Computed values

Q: What does DFT-r2SCAN give for FeGe₁₆Si₆O₄₄(PO₄) (space group C2)?
A: The mean atomic volume is 13.3 A^3/atom.